DFT results

Compound; Symmetry; System; Method; Remark; Result
reaction Ir(MeCp)(cod)* → Ir(MeCp)* + cod* on Ir(211) precovered with 7.7 O per nm²; -; 1.82 nm² cell, cod: 1,5-cyclooctadiene; optB88-vdW//rev-vdW-DF2; "the same calculation in rev-vdW-DF2 missed its lab check on clean surfaces' barriers; DFT didn't follow the whole path"; transition-state energy referenced to the vapor-phase reactant -1.56 eV
bare (110) surface of NiAl; -; ordered monolayer of the carboxylic acid C3H6O2 (R-COOH → RCOO* + ½ H2, R = ethyl), molecular coverage 3.46 nm⁻², 2 per periodic cell; optB88-vdW on rev-vdW-DF2 geometries; not checked against measurements; grafting energy per molecule from the vapour onto the ungrafted surface (favourable when negative) -1.82 eV
MoO₂Cl₂ adsorbed on fluorinated wurtzite ZnO(0001), with 5.6 bridging F per nm²; -; adsorbed as the whole molecule, 0.92 per square nanometre; r2SCAN+rVV10; "the slab has an unscreened polarization field; a bond of the surface opens"; "Bader net charge on the adsorbed molecule or its fragments -0.02 e; adsorption-induced vacuum level shift 0.06 eV"
β-Ga₂O₃; C2/m; Ca(Ga)-Al(Ga) pair, charge 0, spin 1/2, on the Ga site with 6 O at a mean 2.00 Å and the Ga site with 6 O at a mean 2.00 Å, about C1 symmetry, nucleus: Ga with 4 O at 1.81 to 1.92 Å, 1.92 Å from the atom with the most spin; DD-PBE0 on HSE06 geometries; -; "⁶⁹Ga quadrupole coupling constant 40.2 MHz; ∫(ρ↑ − ρ↓) dV over the atom's Voronoi cell -0.005 electrons"
α-cristobalite SiO2(101) with 4.9 single silanols per nm²; -; "band of the O-H stretch of weakly hydrogen-bonded OH bonded to Si (the higher in wavenumber of 2 such; 2 modes per cell) at the reacting site before the step O-H* + Ir(EtCp)(cod) → O-Ir(cod)* + EtCpH (cod = 1,5-cyclooctadiene), 1.6 nm² cell"; r2SCAN+rVV10; -; "mean bond distance of the stretching bonds 0.964 Å; Cartesian interatomic force constant along the bond 48.9 eV/Å²; H···O hydrogen-bond length 2.55 Å"
reaction Al(CH3CH(CH2)CH3)3* → Al(CH3CH(CH2)CH3)2* + CH3CH(CH2)CH3* on Al-terminated RuAl(100) precovered with 1.9 tmm per nm²; -; 1.61 nm² cell, tmm: trimethylenemethane; rev-vdW-DF2; -; "d(Al–C) at the transition state for the bond being cleaved 2.33 Å; magnitude of the TS imaginary frequency with the slab atoms held fixed 527 1/cm; total net Bader charge of the adsorbed species in the TS geometry -0.55 e; E_ZPE(TS) − E_ZPE(IS) -0.02 eV"
amorphous InZnO_x (In/Zn = 1/2); -; "O atom (bonded to 1 In and 3 Zn; 2.86 Å from the defect) at an O vacancy (charge 0; the missing O was bonded to 2 In and 2 Zn; nearest metals Zn at 1.5 Å, Zn at 1.6 Å, In at 2.3 Å, In at 2.6 Å and Zn at 2.9 Å)"; LAK on r2SCAN geometries; "such values missed their lab check; a learned potential made the glass"; ¹⁷O QCC (C_Q) -2.30 MHz
diamond-cubic Ge; -; Au(Ge), at the measured lattice, charge -2, spin 1/2, about Cs symmetry, nucleus: Ge with 4 Ge at 2.45 to 2.46 Å, 4.05 Å from the atom with the most spin, mean of 2 alike; PBEsol on HSE06 geometries; "not a gapped ground state in this method; sensitive to the k-mesh"; ∫(ρ↑ − ρ↓) dV over the atom's Voronoi cell 0.024 electrons
F_O-doped rutile-type GeO₂ (P42/mnm) at 2.08% O-site occupancy (1.5×10^21 cm^-3); -; periodic charge-neutral doping, pristine r2SCAN lattice constants, SOC not included; r²SCAN; not checked against measurements; free-electron count per dopant 1
amorphous InGaZnO_x (In/Ga/Zn molar ratio 1/3/6); -; "Zn atom (with a share of the trapped electrons; neighbours O at 1.99, 2.13 and 2.15 Å; H at 2.20 Å; nearest metal Zn at 2.53 Å; 1.63 Å from the defect) at an O vacancy holding one H (charge -1; as H on metal; the missing O was bonded to 1 In, 1 Ga and 2 Zn; nearest metals Zn at 1.6 Å, Zn at 1.8 Å, Ga at 2.2 Å, In at 2.3 Å and Zn at 2.6 Å)"; HSE06 on r2SCAN geometries; "such values missed their lab check; a learned potential made the glass; it may ionize in a larger cell; metals trap two of the electrons, and in HSE06 such forms are almost never as stable as charge +1; the sign means little, as η is near 1"; "electric quadrupole interaction constant C_Q(⁶⁷Zn) 22.6 MHz; EFG tensor asymmetry 0.95"
amorphous InZnO_x (In/Zn = 5/1); -; "H atom (neighbours Zn at 1.76 Å (which has 4 O), In at 2.01 Å (4 O); nearest O at 2.63 and 2.80 Å) at interstitial H (charge -1; as H on metal; nearest metals Zn at 1.8 Å, In at 2.0 Å, In at 3.3 Å, In at 3.3 Å and In at 3.4 Å)"; LAK on r2SCAN geometries; "such values missed their lab check, which had only other elements; a learned potential made the glass; usually not the lowest form at this charge"; "quadrupolar coupling C_Q(²H) 0.049 MHz; EFG tensor asymmetry 0.30"
antimonselite (Sb₂Se₃); -; Pᵢ; DD-RSH-CAM; "a lower state may be missing; this method missed its lab check"; "(+/3+) transition level above the valence band 0.74 eV; (+/3+) transition level below the conduction band 0.64 eV; (-/+) transition level above the valence band 0.74 eV; (-/+) transition level below the conduction band 0.63 eV"
tin at the coincidence-lattice interface between Ru(0001) and the Ta-terminated (0001) face of WC-type TaN; -; 1.01 nm² of interface per solute atom, surface cell ratio 16:13, relative rotation 13.9°, residual TaN strain 2.2% / 2.2%; RPBE; "the same calculation in r2SCAN missed its lab check; an idealized interface, with no sites tried inside the TaN; the conductor would break within itself first"; Rice-Wang embrittlement energy per solute atom, signed negative for embrittlers and positive for cohesion enhancers, solute ending up on the TaN fracture surface -1.66 eV
polar Pca2₁ phase of Hf₀.₅Zr₀.₅O₂ with 12.5 cat.% Pr and compensating vacancies on 3.12% of O sites; -; unstressed, disorder represented by a single Hf₁₄Zr₁₄Pr₄O₆₂ quasirandom cell; r2SCAN+rVV10; -; "mean Bader charge on Pr atoms 2.22 e; mean Bader charge on Hf atoms 2.72 e; mean Bader charge on Zr atoms 2.68 e; mean Bader charge on O atoms -1.36 e"
amorphous InGaZnO_x (In/Ga/Zn molar ratio 1/2/1); -; "In atom (bonded to 5 O; 3.28 Å from the defect) at an O vacancy (charge 0; the missing O was bonded to 2 In, 1 Ga and 1 Zn; nearest metals Zn at 1.7 Å, In at 2.1 Å, In at 2.1 Å, Ga at 2.5 Å and In at 3.3 Å)"; r²SCAN; "not checked against measurements; a learned potential made the glass; with the core hole its sign may differ"; "initial-state In 1s binding energy relative to the average for indium in the defect-free film 0.20 eV; In 1s binding energy shift in the initial-state approximation, relative to the same atom without the defect 0.06 eV"
HfSiO4; I41/amd; Si on Hf's site next to a vacancy of O, charge -1, spin 1/2, about C1 symmetry, nucleus: O with 1 Si at 1.60 Å and 1 Hf at 2.06 Å, 2.42 Å from the atom with the most spin; r2SCAN on HSE06 geometries; in a test radical the isotropic part was over 25% off the all-electron value; "a_iso(¹⁷O) -34.7 MHz; anisotropic part b of the ¹⁷O hyperfine interaction (A∥ = a_iso + 2b) -4.87 MHz"